First-principles data

1. Sc<sub>6</sub>Al<sub>2</sub>CO (space group Fm-3m, no. 225): r²SCAN volume 17.4 Å³/atom
2. La<sub>3</sub>P<sub>2</sub>Se (space group C2/m, no. 12): HSE volume 27.8 Å³/atom
3. Cs<sub>2</sub>TiF<sub>4</sub>Cl<sub>2</sub> (space group C2/m, no. 12), under 2 GPa: HSE volume 22.0 Å³/atom
4. CdZnS<sub>2</sub> (space group P-4m2, no. 115): GGA-PBEsol volume 21.8 Å³/atom